DFT results

MnF3 (manganese fluoride) (Pm-3m), no spin
functional: OFR2
remark: doubtful: it includes the strain energy of another functional's geometry
ΔE vs. FM start: 1847 meV per Mn atom

MnGeO3 (C2/c), no spin
functional: r2SCAN meta-GGA
ΔE vs. FM start: 3085 meV per Mn atom